First-principles data

r2SCAN predicts that a (001)-oriented surface of Ge9 Sb2 (Pmma) has a specific surface energy of 0.48 J m-2.
r2SCAN gives FeNiSi2 (P21) a G-modulus of 127 GPa and a Young's modulus (Y) of 314 GPa.